Simulation summary

According to LDA+U, tetragonal Cs2CuMnI6 (I4/mmm, tetragonal) has a highest spin moment of any atom of 4.306 μB.
According to PBEsol, the (11-20) surface of Cd4S3Te (R3m) (4.2 Å film) has a CBM depth below vacuum of 3.7 eV.